Computed values

According to MACE-MPA-0 (machine-learned potential), PtFeNi₄ (space group Pmmm) (remark: without LO-TO splitting) has a top zone-centre optical mode of 244 cm⁻¹.
According to MACE-MPA-0+D3(BJ) (machine-learned potential), Sc3SbSe2Te4 (space group Pm) (remark: without LO-TO splitting) has a top zone-centre optical mode of 236 cm⁻¹.
At the SevenNet-l3i5 (machine-learned potential) level, V₆WNb (space group P4/mmm) (remark: without LO-TO splitting) shows a top zone-centre optical mode of 253 cm⁻¹.
At the PBEsol level, SrMgS₂ (space group Pmmn) (remark: without LO-TO splitting) shows a top zone-centre optical mode of 399 cm⁻¹.
According to vdW-DF2, LaFAt₂ (space group R3m) (remark: without LO-TO splitting) has a top zone-centre optical mode of 219 cm⁻¹.
According to PBEsol, Nb₈Rh (space group Fmmm) (remark: without LO-TO splitting) has a top zone-centre optical mode of 220 cm⁻¹.
According to PET-OMat-S (machine-learned potential), MoRuCoAl (space group Pmmm) (remark: without LO-TO splitting) has a top zone-centre optical mode of 353 cm⁻¹.
At the MACE-MPA-0 (machine-learned potential) level, Co₅RhPt₂ (space group P3m1) (remark: without LO-TO splitting) shows a top zone-centre optical mode of 259 cm⁻¹.
According to PBEsol, Na₂YSbO₄ (space group P2/m) (remark: without LO-TO splitting) has a top zone-centre optical mode of 475 cm⁻¹.
At the MACE-MPA-0 (machine-learned potential) level, ZnTi₄In₅ (space group P4/mmm) (remark: without LO-TO splitting) shows a top zone-centre optical mode of 203 cm⁻¹.
According to rVV10, C₆H₈FNSe₂ (space group P4₁) (remark: without LO-TO splitting) has a top zone-centre optical mode of 3283 cm⁻¹.
According to r2SCAN+rVV10, Ta₂Pt₂Se₅Te₃ (space group P3m1) (remark: without LO-TO splitting) has a top zone-centre optical mode of 241 cm⁻¹.
According to PBEsol, TaNbN₂ (space group Imm2) (-2% biaxial strain in the (001) plane) (remark: without LO-TO splitting) has a top zone-centre optical mode of 608 cm⁻¹.
According to PET-OMAD-S (machine-learned potential), Mg₄Hg₃Se₃Te₄ (space group R3m) (remark: without LO-TO splitting) has a top zone-centre optical mode of 278 cm⁻¹.
At the PET-OMAD-S (machine-learned potential) level, GaBN₂ (space group R3m) (remark: without LO-TO splitting) shows a top zone-centre optical mode of 1057 cm⁻¹.
According to PBEsol, Lu₂GeSe (space group R3̄m) (remark: without LO-TO splitting) has a top zone-centre optical mode of 204 cm⁻¹.